First-principles data

Calculations on Cd$_{2}$AlNO$_{2}$ (Cmc2$_{1}$, #36) with r²SCAN (remark: doubtful) yield an ε$_{∞}$ (isotropic average) of 4.867 and a mean long-wavelength refractive index of 2.206. With HSE06, we obtain for CdCuSb (F-43m) a volume per atom of 21.2 Å³/atom. Calculations on MgZn$_{2}$S$_{2}$Te (Imm2, #44) ([100] axis strained by -2.4%, remaining dimensions unchanged) with PBEsol yield a strain energy of 4.605 meV atom⁻¹ and an axial stress under uniaxial loading (tensile positive) of -2.564 GPa. Calculations on Ga6AlP3As4 (R3m) with r²SCAN yield a volume per atom of 21.7 Å³/atom.